First-principles data

We ran r²SCAN+rVV10 on r²SCAN geometries on cleavage along the (100) plane of CdSe (F-43m) (split across an interplanar gap of 1.53 Å, exposing selenium on one face and cadmium on the opposite face) (remark: not checked against measurements; may depend on the slab's thickness) and found that its ideal work of separation to form two surfaces relaxed with (1×1) periodicity is 3.00 J m-2.

When a gain peak (mostly the O-H stretch of OH bonded to Si) in the infrared difference spectrum (after less before, reacting groups only, field normal to the surface, 20 cm-1 line width) of the step O-H* + O-HfI3* → (O)2HfI2* + HI (earlier: HfI4 binds at O-H and loses I as HI) on amorphous SiO2 with 4.1 OH/nm² (supercell cross-section 1.5 nm²) is calculated with r²SCAN+rVV10 (remark: such values missed their lab check in r2SCAN+rVV10; one small patch, and a learned potential made the glass; the product may have lower forms), the harmonic wavenumber is 3797 cm⁻¹.